Computed values

When a neutral native phosphorus interstitial (Pᵢ) in GaAl₂PAs₂ (Pm) (supercell size: 24 atoms) is calculated with PBE+D3(BJ) (remark: doubtful: the moment doesn't fit the electron count, so bands are partly filled on this k-mesh), the net μ_spin per cell is 0.619 μB and the largest single-site spin moment (m_max) is 0.079 μB.
We ran PBE on tin replacing gallium (SnGa) (6-fold site) in GaAlGeO₅ (Pc) (1/4 substitution) and found that its unit cell dimension a is 5.939 Å, its b-axis lattice constant is 8.242 Å, its length of lattice vector c is 10.28 Å, its ⟨d_NN⟩ (dopant site, 6-fold coordination) is 2.183 Å and its relative change in volume per atom is 4.415 %.
When magnesium replacing antimony (MgSb) (site 2 of 3) in a sheet of BiSb₃S₃Te₃ (1/6 substitution) is calculated with r2SCAN, the unit cell dimension a is 4.145 Å, the b-axis lattice constant is 7.177 Å, the geometric thickness (center to center of the outermost atoms) is 6.969 Å, the ⟨d_NN⟩ (dopant site, 6-fold coordination) is 2.800 Å and the change in the in-plane area per atom is -0.465 %.
When Cd₂InSbS₄Br₂ (Cm) is calculated with PBEsol, the hole conductivity effective mass (directional harmonic mean) is 0.755 m_e.
We ran SCAN on a freestanding sheet of ReVS₃Te (Pmn2₁) (1-layer-thick film) (remark: doubtful) and found that its electron affinity (EA) is 3.8 eV.
When Al₆S₇ (P2₁/m) is calculated with PBEsol, the mean interatomic distance between aluminum and its 4 nearest neighbouring atoms is 2.461 Å.
When AuGa (010) (Pnma) (thickness t = 7.5 Å) is calculated with PBE, the surface energy γ is 0.7 J m-2.
When a neutral vacancy on the sulfur sublattice (VS) in galena (PbS) (Fm3̄m) (S-rich limit, 32-atom supercell) is calculated with PBEsol, the formation energy E_f is 2.1 eV.
When a sheet of WMoO6 (Pmc21) (1 layer) is calculated with HSE06@PBE (remark: doubtful), the E_vac − E_VBM is 9.3 eV.
We ran MACE-MPA-0 (machine-learned potential) on a neutral Ge vacancy (next to 1 Ge and 3 Sn) in SnGeSi (P3m1) (24-atom cell, from the pure elements) and found that its formation energy E_f is 0.9 eV.
When In₃AsSb₂ (010) (Imm2) (thickness t = 13.8 Å) is calculated with PBE+D3, the calculated E_g^dir is 0.274 eV.
We ran PBEsol on KCdSb (100) (P4/nmm) (thickness t = 9.6 Å) and found that its surface energy γ is 0.4 J m-2.
When a freestanding sheet of TiSnSe₄ (P2/m) (4 ML) is calculated with PBE, the density of states N(E) averaged over approximately E_F ± 0.2 eV is 0.275 states/eV per atom.
We ran PBEsol on corundum-type In₂O₃ (0001) (thickness t = 7.3 Å) and found that its electron affinity (EA) is 5.1 eV. Experiment gives In2O3 (Ia-3) an electron affinity of 4.3 eV.
We ran PBEsol on the (001) surface of scheelite-type PbWO4 (I41/a) (8.9 Å film) and found that its E_vac − E_VBM is 7.0 eV.
We ran PBEsol on the (110) surface of L10 NiFe (P4/mmm) (8.7 Å film) and found that its vacuum work function is 4.7 eV.